First-principles data

[GGA-PBE] AgAl (11-20) surface in P-6m2, film thickness 8.9 Å: avg. NN distance rNN = 2.711 Å, vertical distance between the film's topmost and bottommost nuclei = 7.183 Å, shortest nearest-neighbor distance = 2.669 Å
[GGA-PBEsol] VPtNi in Imm2, (100) surface, 5.3 Å film: avg. NN distance rNN = 2.444 Å, vertical distance between the film's topmost and bottommost nuclei = 3.770 Å, shortest nearest-neighbor distance = 2.416 Å
[GGA-PBEsol] PdNiIn3 in P3m1, (11-20) surface, 6.7 Å film: avg. NN distance rNN = 2.649 Å, vertical distance between the film's topmost and bottommost nuclei = 4.684 Å, shortest nearest-neighbor distance = 2.539 Å
[GGA-PBE] orthorhombic PtSi in Pnma, (001) surface, 6.0 Å film: avg. NN distance rNN = 2.426 Å, vertical distance between the film's topmost and bottommost nuclei = 4.904 Å, shortest nearest-neighbor distance = 2.405 Å
[GGA-PBEsol] alpha-lithium gallate (11-20) surface, film thickness 8.7 Å: avg. NN distance rNN = 1.948 Å, vertical distance between the film's topmost and bottommost nuclei = 7.295 Å, shortest nearest-neighbor distance = 1.833 Å
[GGA-PBE] hexagonal close-packed iridium (0001) surface, film thickness 20.0 Å: avg. NN distance rNN = 2.713 Å, vertical distance between the film's topmost and bottommost nuclei = 17.68 Å, shortest nearest-neighbor distance = 2.696 Å
[GGA-PBE] galena (lead(II) sulfide) in Fm-3m, (110) surface, film thickness 10.6 Å: avg. NN distance rNN = 2.874 Å, vertical distance between the film's topmost and bottommost nuclei = 8.278 Å, shortest nearest-neighbor distance = 2.833 Å
[GGA-PBEsol] rutile vanadium dioxide (100) surface in P42/mnm, film thickness 9.1 Å (remark: doubtful): avg. NN distance rNN = 1.834 Å, vertical distance between the film's topmost and bottommost nuclei = 8.825 Å, shortest nearest-neighbor distance = 1.746 Å
[GGA-PBEsol] calcium magnesium silicide (010) surface in Pnma, film thickness 4.4 Å: avg. NN distance rNN = 2.712 Å, vertical distance between the film's topmost and bottommost nuclei = 2.196 Å, shortest nearest-neighbor distance = 2.627 Å
[GGA-PBEsol] MgSnO2 in P21/m, (010) surface, 7.0 Å film: avg. NN distance rNN = 2.023 Å, vertical distance between the film's topmost and bottommost nuclei = 5.300 Å, shortest nearest-neighbor distance = 1.966 Å
[GGA-PBE] TiGeSi in F222, (110) surface, 8.5 Å film: avg. NN distance rNN = 2.546 Å, vertical distance between the film's topmost and bottommost nuclei = 7.605 Å, shortest nearest-neighbor distance = 2.500 Å
[r²SCAN] Cd2SeTe (100) surface in P4/nmm, film thickness 8.3 Å: avg. NN distance rNN = 2.644 Å, vertical distance between the film's topmost and bottommost nuclei = 8.235 Å, shortest nearest-neighbor distance = 2.580 Å